Calculated properties

Crystal & Symmetry & Method & Volume [Å^3/atom] \\
\hline
CaCdI4 & P2/m & PBE+D3(BJ) & 37.3 \\